{"formula": "MgO4Zn3", "sg": "#26", "case": "+4.5% shear deformation between [010] and [001]", "xc": "r2SCAN meta-GGA", "electron effective mass [electron masses]": 0.25}
{"formula": "C16H8F6O6S2", "sg": "#2", "case": "at a pressure of 1 GPa", "xc": "DFT-LDA", "remark": "doubtful", "electron effective mass [electron masses]": 2.82}
{"formula": "anatase O2Ti", "case": "+2.25% shear deformation between [001] and [110]", "xc": "DFT (PBEsol)", "electron effective mass [electron masses]": 0.56, "measured": "unstrained O2Ti (anatase, I41/amd): electron mass = 1 m_e (approximate)"}
{"formula": "Ca2HfS4", "sg": "Pbam", "xc": "GLLB-SC", "electron effective mass [electron masses]": 0.63}
{"formula": "Al2Mg2Se5", "sg": "#164", "case": "at a pressure of 1 GPa", "xc": "GLLB-SC", "electron effective mass [electron masses]": 0.22}
{"formula": "Kr", "sg": "#229", "xc": "r²SCAN+D3(BJ)", "electron effective mass [electron masses]": 0.48, "measured": "Kr (solid, Fm-3m): electron mass = 0.5 m_e (from Wannier series of methyl iodide impurity, impurity absorption spectra)"}
{"formula": "Al7As8Ga", "sg": "#25", "xc": "r2SCAN meta-GGA", "remark": "doubtful", "electron effective mass [electron masses]": 0.34}
{"formula": "CsRbNa2Cd2O4", "sg": "C2", "xc": "DFT (PBEsol)", "electron effective mass [electron masses]": 0.30}
{"formula": "CsO4Rb2Re", "sg": "#121", "xc": "SCAN", "electron effective mass [electron masses]": 0.98}
{"formula": "Ag2AlGaSe6Zn2", "sg": "#1", "case": "-3% strain applied along the [010] axis", "xc": "HISS", "electron effective mass [electron masses]": 0.16}
{"formula": "CH3N3O2Se", "sg": "#2", "case": "fixed CH3N3O2S cell", "xc": "HISS", "electron effective mass [electron masses]": 3.59}
{"formula": "C28H10F8Se4", "sg": "#14", "case": "fixed C28H10F8S4 cell", "xc": "HSE06+D3", "remark": "doubtful", "electron effective mass [electron masses]": 3.11}